Simulation summary

Within r2SCAN, monoclinic LiAgPdF5 in C2/c, No. 15 is found to have a d_NN(Li–F) of 1.87 angstrom, a d_NN(Pd–F) of 1.96 angstrom and a d_NN(Ag–F) of 2.31 angstrom.

hexagonal TbCo3Ga2 in P6/mmm, No. 191 was studied in r2SCAN, where its NN Co–Co separation equals 2.40 angstrom, its d_NN(Co–Ga) equals 2.46 angstrom and its d_NN(Tb–Co) equals 2.81 angstrom.

triclinic NH4V3O7 in P-1, No. 2 was studied in r²SCAN+U+rVV10, where its elastic stiffness constant C11 equals 228 GPa, its elastic stiffness constant C12 equals 60.5 GPa, its elastic stiffness constant C13 equals 50.6 GPa, its elastic stiffness constant C22 equals 186 GPa, its elastic stiffness constant C23 equals 46.4 GPa and its elastic stiffness constant C33 equals 78.3 GPa.

tetragonal Sr4InS5 in I4, No. 79 was studied in r²SCAN+rVV10, where its spectral reflectance R(λ) at 450 nm equals 22 %, its spectral reflectance R(λ) at 550 nm equals 21 %, its spectral reflectance R(λ) at 633 nm equals 19 % and its spectral reflectance R(λ) at 650 nm equals 19 %.